Simulation summary

With RPBE//rev-vdW-DF2, we obtain for an adsorbed layer of SiF on Si-terminated CoSi2(111) (1.12 nm² cell) (remark: not checked against measurements) a mean formation energy per adsorbate (11.7 per nm², against HF(g), SiH4(g) and H2(g)) of -0.83 eV.

Calculations on the oxidation of the Ge–Si bond in the SiGe cluster model Ge(SiH3)(OH)2-SiH3 by Br2 in aqueous solution (3 further explicit waters, etchant at 1 mol/L, one-step oxidation) with PBE0-D3(BJ)/SMD//B3LYP-D4 (remark: this method missed its lab check; the change with temperature is unreliable; ωB97M-V's barriers for Ge and SiGe are far above those from measured etch rates) yield a log10 of the Eyring rate per bond in s⁻¹ (80 °C, 1 mol/L of etchant) of 2.4.

With r2SCAN+rVV10, we obtain for a short-circuited thin-film capacitor of (001)-oriented P4mm BaTiO3 contacted by the RuO2 planes of two SrRuO3(001) electrodes (17 cation planes thick, ending in BaO, at -2% biaxial strain, cubic perovskite SrRuO3 strained to fit the film, abrupt single-domain model) (remark: not checked against measurements) an out-of-plane strain in the film's middle (relative to the bulk at the same in-plane lattice) of -1.1 % and a mean out-of-plane polar cation-anion offset in the bulk of 0.20 Å.

With r2SCAN+rVV10, we obtain for adsorbed CF2 on the hydroxylated (001) surface of monoclinic HfO2, with 7.6 bridging OH groups per nm² (coverage 0.95 per nm², intact) (remark: at best metastable, as a reacted form is lower in r2SCAN+rVV10) a net Bader charge on the adsorbate of -0.09 e and a vacuum level shift on adsorption of 0.37 eV.

Calculations on a short-circuited Mo(110)/Hf0.5Zr0.5O2(001)/Mo(110) capacitor with a polar Pca2_1 film (8 cation planes thick, ordered alloy, bcc Mo strained to fit the film, abrupt single-domain model, polarization counted from cubic fluorite, with 1/2 O removed for each outermost cation at its top interface, polarized toward the top interface) with r2SCAN+rVV10 (remark: not checked against measurements) yield an out-of-plane zero-field polarization of the structure in the film's middle (counted from cubic fluorite) of 49.8 μC/cm², an electric displacement field in the film's middle of 48.2 μC/cm², an out-of-plane strain in the film's middle (relative to the bulk at the same in-plane lattice) of 0.1 % and a mean out-of-plane polar cation-anion offset in the bulk of 0.29 Å.

Calculations on a C atom (in C10H25HfN2O; bonded to 3 H and N; C-N 1.44 Å) of the adsorbed product of the step O-Hf(NEtMe)3* + tBuOH → O-Hf(NEtMe)2(OtBu)* + HNEtMe (earlier: Hf(NEtMe)4 binds at O-H and loses NEtMe as HNEtMe) on α-cristobalite SiO2(101) with 4.9 single silanols per nm² (coverage 0.61 per nm²) with r2SCAN ΔSCF on r2SCAN+rVV10 geometries (remark: its lab check passed, but had no case like this; the product may have lower forms) yield a core-level C 1s binding energy (from the vacuum level of the adsorbate-free surface, calibrated to one measured line) of 290.61 eV.

With unimolecular rate theory on CCSD(T)//PBE0-D3(BJ), we obtain for gaseous CF3C(O)CCOH (10 Pa in 100 Pa of N2) (remark: the same calculation in ωB97M-V missed its lab check on main-group rates; faster routes may be missing) a log10 of an upper bound on the total one-step unimolecular decomposition rate in s⁻¹ (100 °C) of -24.0, a log10 of an upper bound on the total one-step unimolecular decomposition rate in s⁻¹ (200 °C) of -14.9, a log10 of an upper bound on the total one-step unimolecular decomposition rate in s⁻¹ (300 °C) of -8.9, a log10 of an upper bound on the total one-step unimolecular decomposition rate in s⁻¹ (400 °C) of -4.7 and a temperature at which an upper bound on the total one-step unimolecular decomposition rate reaches 0.01 s⁻¹ of 490 °C.

Calculations on an O atom (bonded to 3 In and 1 Ga; 3.30 Å from the defect) at interstitial H (charge +1; as a hydroxyl; nearest metals In at 2.5 Å, In at 2.7 Å, Ga at 2.7 Å, Ga at 2.9 Å and In at 3.1 Å) in a-InGaZnO4 with LAK on r2SCAN geometries (remark: such values missed their lab check; a learned potential made the glass) yield a quadrupole coupling C_Q of ¹⁷O of 2.61 MHz.